Simulation summary

When a C atom (bonded to 2 H and C, and to Hf of the surface) of intact adsorbed C2H4 on surface-fluorinated monoclinic HfO2(001) bearing 7.6 bridging fluorine atoms per square nanometer (coverage = 0.95/nm2) is calculated with r2SCAN ΔSCF on r2SCAN+rVV10 geometries (remark: not checked against measurements; one of several forms of this termination; the surface is metastable, as it has a lower form), the C 1s CLS vs. the C site with 2 H and one C as bonded neighbors in gas-phase C2H4 is -0.28 eV, the C 1s chemical shift in the initial-state approximation, referenced to carbon bonded to 2 H and one C in the free C2H4 molecule is 1.17 eV and the core-hole screening contribution to the C 1s binding energy shift with respect to C bound to 2 H and another C in gaseous C2H4 is -1.45 eV.
When a C atom (bonded to 2 F) of gaseous difluorocarbene (CF2) (one molecule in free space) is calculated with CCSD(T) with a fixed core hole on r2SCAN+rVV10 geometries (remark: less sure, as its T1 diagnostic is high), the shift in C 1s core ionisation energy relative to carbon attached to 4 H in CH4 gas is 7.69 eV.
We ran PBEsol ΔSCF on r2SCAN+rVV10 geometries on a C atom (in C5H14OSbSeSi; bonded to 3 H and Si; one of 3 alike) of the adsorbed product of the step O-Sb(OEt)2* + Se(SiMe3)2 → O-Sb(OEt)(Se(SiMe3))* + SiMe3(OEt) (earlier: Sb(OEt)3 binds at O-H and loses OEt as EtOH) on α-cristobalite SiO2(101) slab with single (Q3) silanols at a coverage of 4.9 nm⁻² (coverage = 0.61/nm2) (remark: not checked against measurements; the product may have lower forms; less sure, as electrons probably drifted into a level that the hole pulls down) and found that its core-level C 1s binding-energy shift (relative to C bonded to 3 H and Si in gaseous Se(SiMe3)2) is 0.02 eV.
When a C atom (in a molecule with no bond to the surface; bonded to H, 2 C and Ru; one of 8 alike) of intact adsorbed Ru(EtCp)2 on pristine NiAl (110) facet (coverage = 1.08/nm2) is calculated with RPBE ΔSCF on r2SCAN+rVV10 geometries (remark: not checked against measurements; the hole is probably overscreened in this small cell), the core-level C 1s binding-energy shift (relative to C bonded to H, 2 C and Ru in gaseous Ru(EtCp)2, a mean over 8 such atoms, after adding the adsorbate-free surface's work function) is -0.87 eV.
We ran r2SCAN ΔSCF on r2SCAN+rVV10 geometries on a C atom (in C9H21O3Ti; bonded to H, O and 2 C; one of 3 alike) of reacted Ti(OiPr)4 (split into C9H21O3Ti (on Mo and O) and C3H7O (on Mo)) on p(2×1)-O/Mo(110) (0.5 ML, threefold hollow) (coverage = 0.55/nm2) (remark: not checked against measurements; other products may be lower) and found that its core-level C 1s binding-energy shift (relative to C bonded to H, O and 2 C in gaseous Ti(OiPr)4, after adding the adsorbate-free surface's work function) is -0.58 eV, its initial-state part of the C 1s shift (relative to C bonded to H, O and 2 C in gaseous Ti(OiPr)4, after adding the adsorbate-free surface's work function) is 1.27 eV and its final-state (screening) part of the C 1s shift (relative to C bonded to H, O and 2 C in gaseous Ti(OiPr)4, after adding the adsorbate-free surface's work function) is -1.85 eV.
When a C atom (bonded to 3 H and Ga; one of 2 alike) of intact adsorbed GaMe3 on clean (-111)-oriented monoclinic ZrO2 surface (coverage = 0.75/nm2) is calculated with PBEsol ΔSCF on r2SCAN+rVV10 geometries (remark: not checked against measurements), the ΔBE(C 1s) vs. C bonded to 3 H and Ga in GaMe3(g) is -1.06 eV.
When a C atom (bonded to 3 H and C; one of 6 alike) of intact adsorbed SiH2(NHtBu)2 on TaN(100) (cubic, clean, distorted) (coverage = 0.65/nm2) is calculated with r2SCAN ΔSCF on r2SCAN+rVV10 geometries (remark: not checked against measurements; the thin slab distorts; the surface is metastable, as it has a lower form; the slab is probably too thin, so it may be 0.4 eV off; the hole is probably overscreened in this small cell), the core-level C 1s binding-energy shift (relative to C bonded to 3 H and C in gaseous SiH2(NHtBu)2, after adding the adsorbate-free surface's work function) is -0.59 eV and the final-state (screening) part of the C 1s shift (relative to C bonded to 3 H and C in gaseous SiH2(NHtBu)2, after adding the adsorbate-free surface's work function) is -1.61 eV.
When a C atom (bonded to 3 H and F) of intact adsorbed CH3F on (2×2)-O/Ru(0001) (0.25 ML, hcp hollow) (coverage = 0.99/nm2) is calculated with PBEsol ΔSCF on r2SCAN+rVV10 geometries (remark: not checked against measurements), the ΔBE(C 1s) vs. C bonded to 3 H and F in CH3F(g) (adsorbate-free surface work function added) is -1.67 eV.